Calculated properties

- Al(111) (clean surface), F atom (bonded to W; F-W 1.87 Å) of intact adsorbed WF6, θ = 0.91 nm⁻²: r²SCAN ΔSCF on r²SCAN+rVV10 geometries (remark: not checked against measurements; partly dissociated, with a bond stretched by over 18%; at best metastable, as a reacted form is lower) F 1s BE shift (after adding the work function of the surface without adsorbates, reference: F attached to W in WF6 vapor) -5.38 eV, F 1s BE shift, initial-state part (adsorbate-free surface WF added, reference: F bonded to W in gas-phase WF6) -2.74 eV, F 1s BE shift due to final-state effects, referenced to F bound to W in WF6 vapor (WF of the adsorbate-free surface added to the BE) -2.64 eV
- a-HfO2 (6.7 F/nm²), F atom (bonded to Si) of intact adsorbed SiF4, θ = 0.84 nm⁻²: r²SCAN ΔSCF on r²SCAN+rVV10 geometries (remark: not checked against measurements; one small patch, and a learned potential made the glass; the surface is metastable, as it has a lower form; a bond of the surface opens) F 1s BE shift (reference: F attached to Si in SiF4 vapor) -2.49 eV, F 1s BE shift, initial-state part (reference: F bonded to Si in gas-phase SiF4) -1.08 eV, F 1s BE shift due to final-state effects, referenced to F bound to Si in SiF4 vapor -1.41 eV
- C-type (bixbyite) Y2O3(111) without adsorbates, F atom (in F5Mo; bonded to Mo, and to Y of the surface) of reacted MoF6 (split into F5Mo (on O and Y) and F (on Y)), θ = 0.52 nm⁻²: HSE06 ΔSCF on r²SCAN+rVV10 geometries (remark: not checked against measurements; other products may be lower; less sure, as electrons probably drifted into a level that the hole pulls down) F 1s BE shift (reference: F attached to Mo in MoF6 vapor) -2.76 eV
- β-Ga2O3 (010) surface without adsorbates, F atom (in F5W; bonded to W; F-W 1.86 Å) of reacted WF6 (split into F5W (on Ga and O) and F (on Ga)), θ = 0.73 nm⁻²: PBEsol ΔSCF on r²SCAN+rVV10 geometries (remark: not checked against measurements; the surface is metastable, as it has a lower form; other products may be lower; less sure, as electrons probably drifted into a level that the hole pulls down) F 1s BE shift (reference: F attached to W in WF6 vapor) -2.69 eV
- wurtzite BeO (space group P63mc), F on O's site next to F on O's site, charge 0, atom: F with 3 Be at 1.55 to 1.97 Å, part of the defect: HSE06 ΔSCF on r²SCAN geometries (remark: such values missed their lab check, which had only other elements) F 1s core-level shift with respect to F_O in the +1 charge state -1.67 eV
- wurtzite gallium nitride (space group P63mc), nearest-neighbor F_N–Cd_Ga pair, charge +1, atom: F with 3 Ga at 2.12 to 2.18 Å and 1 Cd at 2.39 Å, part of the defect: r²SCAN ΔSCF (remark: such values missed their lab check, which had only other elements) F 1s core-level shift with respect to F_N in the +2 charge state -0.37 eV, initial-state component of the F 1s XPS chemical shift, referenced to fluorine substituting for nitrogen in the +2 charge state -0.45 eV, core-hole screening contribution to the F 1s binding-energy shift with respect to substitutional F_N with charge +2 0.08 eV
- non-crystalline Al2O3 carrying 7.2 OH per nm² of surface, F atom (bonded to Ta, and to Al of the surface) of intact adsorbed TaF5, θ = 0.90 nm⁻²: HSE06 ΔSCF on r²SCAN+rVV10 geometries (remark: not checked against measurements; one small patch, and a learned potential made the glass; the surface is metastable, as it has a lower form; a bond of the surface opens) F 1s BE shift from the 5-atom average of F bonded to Ta in gas-phase TaF5 -2.93 eV
- hydroxylated monoclinic ZrO2(-111), with 4.5 bridging OH per nm², F atom (bonded to C; one of 7 alike) of intact adsorbed octafluorocyclobutane, coverage 0.75 per nm²: r²SCAN ΔSCF on r²SCAN+rVV10 geometries (remark: not checked against measurements) F 1s BE shift (reference: F attached to C in C4F8 vapor) -0.54 eV, F 1s BE shift, initial-state part (reference: F bonded to C in gas-phase C4F8) 0.29 eV, F 1s BE shift due to final-state effects, referenced to F bound to C in C4F8 vapor -0.83 eV